* a-InGaZnO₄ at a low density of 5.53 g/cm³, O atom (bonded to 2 In and 1 Ga; 3.24 Å from the defect) at interstitial H (charge +1; as a hydroxyl; nearest metals In at 2.5 Å, Zn at 2.6 Å, In at 2.6 Å, Zn at 2.7 Å and Ga at 2.9 Å): LAK on r2SCAN geometries (remark: such values missed their lab check; a learned potential made the glass; includes a lasting rearrangement of the glass) ¹⁷O quadrupole coupling C_Q (eQV_zz/h) 4.30 MHz